With the mean of r2SCAN and BEEF-vdW, we obtain for oxygen adsorbed on Sc(0001) strained by -2% an adsorption energy ΔE_O at θ = 1/4 ML of -6.39 eV, a differential O adsorption energy from 1/4 to 1/2 ML of -6.39 eV, an adsorption energy E_ads of the O added between 1/2 and 1 ML of -6.41 eV, a change in work function at a coverage of 1/4 monolayer of 0.04 eV, a vertical vibrational frequency of oxygen at a coverage of 1/4 monolayer of 312 cm-1 and a surface–subsurface layer swap energy with adsorbed O of 0.00 eV atom⁻¹.

With HSE06 (VASP), we obtain for oxygen adsorbed on a single atomic layer of technetium on ruthenium (0001) an adsorption energy ΔE_O at θ = 1/4 ML of -3.59 eV and a change in work function at a coverage of 1/4 monolayer of 0.11 eV.

Calculations on O* on the Ir(111)-supported Re monolayer with +2% applied strain with the mean of r2SCAN and BEEF-vdW yield an adsorption energy ΔE_O at θ = 1/4 ML of -3.55 eV, a differential O adsorption energy from 1/4 to 1/2 ML of -3.42 eV, an adsorption energy E_ads of the O added between 1/2 and 1 ML of -3.11 eV, a change in work function at a coverage of 1/4 monolayer of -0.07 eV, a vertical vibrational frequency of oxygen at a coverage of 1/4 monolayer of 524 cm-1 and a surface–subsurface layer swap energy with adsorbed O of 0.33 eV atom⁻¹.

Calculations on oxygen adsorbed on a single atomic layer of rhenium on tungsten (110) with HSE06 (VASP) yield an adsorption energy ΔE_O at θ = 1/4 ML of -3.39 eV and a change in work function at a coverage of 1/4 monolayer of 0.33 eV.

Calculations on oxygen on a monolayer of Al on Re on Al(111) with BEEF-vdW (VASP) yield an adsorption energy ΔE_O at θ = 1/4 ML of -4.17 eV and a vertical vibrational frequency of oxygen at a coverage of 1/4 monolayer of 446 cm-1.

Calculations on O on Mo/Ta/Mo(110) (ε = +6%) with PET-MAD (a learned potential) yield an adsorption energy ΔE_O at θ = 1/4 ML of -5.28 eV, a differential O adsorption energy from 1/4 to 1/2 ML of -4.89 eV, an adsorption energy E_ads of the O added between 1/2 and 1 ML of -4.34 eV and a vertical vibrational frequency of oxygen at a coverage of 1/4 monolayer of 413 cm-1.

Calculations on O on Nb–Mo–Nb(110) with r2SCAN (VASP) yield an adsorption energy ΔE_O at θ = 1/4 ML of -5.22 eV, a differential O adsorption energy from 1/4 to 1/2 ML of -5.00 eV, a change in work function at a coverage of 1/4 monolayer of -0.06 eV and a vertical vibrational frequency of oxygen at a coverage of 1/4 monolayer of 484 cm-1.

With RPA (VASP), we obtain for oxygen on a monolayer of Rh on Os on Pt(111) an adsorption energy ΔE_O at θ = 1/4 ML of -1.87 eV.

With PET-MAD (a learned potential), we obtain for oxygen on a monolayer of Pd on Ag on Pd(111) at +2% strain an adsorption energy ΔE_O at θ = 1/4 ML of -2.20 eV, a differential O adsorption energy from 1/4 to 1/2 ML of -1.50 eV, an adsorption energy E_ads of the O added between 1/2 and 1 ML of -0.139 eV and a vertical vibrational frequency of oxygen at a coverage of 1/4 monolayer of 431 cm-1.

Calculations on O* on the Ru(0001)-supported Co monolayer with -4.8% applied strain with the mean of r2SCAN and BEEF-vdW yield an adsorption energy ΔE_O at θ = 1/4 ML of -2.88 eV, an adsorption energy E_ads of the O added between 1/2 and 1 ML of -1.71 eV, a change in work function at a coverage of 1/4 monolayer of 0.56 eV and a surface–subsurface layer swap energy with adsorbed O of 0.14 eV atom⁻¹.

Calculations on O* on the Mo(110)-supported W monolayer with -2% applied strain with the mean of r2SCAN and BEEF-vdW yield an adsorption energy ΔE_O at θ = 1/4 ML of -3.99 eV, a differential O adsorption energy from 1/4 to 1/2 ML of -3.90 eV, an adsorption energy E_ads of the O added between 1/2 and 1 ML of -3.40 eV, a change in work function at a coverage of 1/4 monolayer of -0.07 eV, a vertical vibrational frequency of oxygen at a coverage of 1/4 monolayer of 519 cm-1 and a surface–subsurface layer swap energy with adsorbed O of -0.12 eV atom⁻¹.

Calculations on O on Pt/Ir/Pt(111) (ε = -1.5%) with the mean of r2SCAN and BEEF-vdW yield an adsorption energy ΔE_O at θ = 1/4 ML of -0.855 eV, a differential O adsorption energy from 1/4 to 1/2 ML of -0.352 eV and a surface–subsurface layer swap energy with adsorbed O of -0.23 eV atom⁻¹.

With PET-MAD (a learned potential), we obtain for O/V(1 ML)/Zn/Nb(110) (ε = -2%) an adsorption energy ΔE_O at θ = 1/4 ML of -7.32 eV, a differential O adsorption energy from 1/4 to 1/2 ML of -6.32 eV, an adsorption energy E_ads of the O added between 1/2 and 1 ML of -5.39 eV and a vertical vibrational frequency of oxygen at a coverage of 1/4 monolayer of 478 cm-1.

Calculations on O* on the Pt(111)-supported Re monolayer with +2% applied strain with PET-MAD (a learned potential) yield an adsorption energy ΔE_O at θ = 1/4 ML of -4.97 eV, a differential O adsorption energy from 1/4 to 1/2 ML of -4.68 eV, an adsorption energy E_ads of the O added between 1/2 and 1 ML of -3.83 eV and a vertical vibrational frequency of oxygen at a coverage of 1/4 monolayer of 488 cm-1.

Calculations on O* on the Ag(111)-supported Al monolayer with +3% applied strain with PET-MAD (a learned potential) yield an adsorption energy ΔE_O at θ = 1/4 ML of -5.27 eV, a differential O adsorption energy from 1/4 to 1/2 ML of -5.65 eV, an adsorption energy E_ads of the O added between 1/2 and 1 ML of -6.90 eV and a vertical vibrational frequency of oxygen at a coverage of 1/4 monolayer of 303 cm-1.

With HSE06 (our DFT code), we obtain for oxygen adsorbed on Ni(111) strained by +3% an adsorption energy ΔE_O at θ = 1/4 ML of -2.53 eV and a change in work function at a coverage of 1/4 monolayer of 1.44 eV.

Calculations on oxygen adsorbed on Ir(111) strained by +5% with HSE06 (VASP) yield an adsorption energy ΔE_O at θ = 1/4 ML of -1.38 eV, a differential O adsorption energy from 1/4 to 1/2 ML of -1.26 eV, an adsorption energy E_ads of the O added between 1/2 and 1 ML of -0.811 eV and a change in work function at a coverage of 1/4 monolayer of 0.15 eV.

Calculations on oxygen on a monolayer of Ni on Ir(111) with PET-MAD (a learned potential) yield an adsorption energy ΔE_O at θ = 1/4 ML of -3.92 eV, a differential O adsorption energy from 1/4 to 1/2 ML of -3.40 eV, an adsorption energy E_ads of the O added between 1/2 and 1 ML of -2.23 eV and a vertical vibrational frequency of oxygen at a coverage of 1/4 monolayer of 431 cm-1.

With PET-MAD (a learned potential), we obtain for O on Nb–Ir–Nb(110) an adsorption energy ΔE_O at θ = 1/4 ML of -6.54 eV, a differential O adsorption energy from 1/4 to 1/2 ML of -5.92 eV, an adsorption energy E_ads of the O added between 1/2 and 1 ML of -5.00 eV and a vertical vibrational frequency of oxygen at a coverage of 1/4 monolayer of 470 cm-1.

With the mean of r2SCAN and BEEF-vdW, we obtain for oxygen adsorbed on Al(111) strained by -4.9% an adsorption energy ΔE_O at θ = 1/4 ML of -4.35 eV, a differential O adsorption energy from 1/4 to 1/2 ML of -4.32 eV, an adsorption energy E_ads of the O added between 1/2 and 1 ML of -4.57 eV, a vertical vibrational frequency of oxygen at a coverage of 1/4 monolayer of 429 cm-1 and a surface–subsurface layer swap energy with adsorbed O of 0.00 eV atom⁻¹.

With the mean of r2SCAN and BEEF-vdW, we obtain for oxygen adsorbed on Hf(0001) strained by -2% an adsorption energy ΔE_O at θ = 1/4 ML of -6.16 eV, a change in work function at a coverage of 1/4 monolayer of -0.27 eV, a vertical vibrational frequency of oxygen at a coverage of 1/4 monolayer of 437 cm-1 and a surface–subsurface layer swap energy with adsorbed O of 0.00 eV atom⁻¹.

With r2SCAN (our DFT code), we obtain for oxygen adsorbed on a single atomic layer of copper on iridium (111) an adsorption energy ΔE_O at θ = 1/4 ML of -2.28 eV, a differential O adsorption energy from 1/4 to 1/2 ML of -1.21 eV, an adsorption energy E_ads of the O added between 1/2 and 1 ML of 0.164 eV, a change in work function at a coverage of 1/4 monolayer of 0.86 eV and a vertical vibrational frequency of oxygen at a coverage of 1/4 monolayer of 427 cm-1.

With HSE06 (our DFT code), we obtain for O* on the Mo(110)-supported Al monolayer with -2.5% applied strain an adsorption energy ΔE_O at θ = 1/4 ML of -4.54 eV, a differential O adsorption energy from 1/4 to 1/2 ML of -4.02 eV, an adsorption energy E_ads of the O added between 1/2 and 1 ML of -4.96 eV and a change in work function at a coverage of 1/4 monolayer of 0.17 eV.

Calculations on oxygen on Be(0001) at -2.6% strain with the mean of r2SCAN and BEEF-vdW (remark: the structure didn't stay intact) yield an adsorption energy ΔE_O at θ = 1/4 ML of -3.74 eV, a differential O adsorption energy from 1/4 to 1/2 ML of -3.21 eV, an adsorption energy E_ads of the O added between 1/2 and 1 ML of -0.32 eV, a change in work function at a coverage of 1/4 monolayer of 0.35 eV and a surface–subsurface layer swap energy with adsorbed O of 0.00 eV atom⁻¹.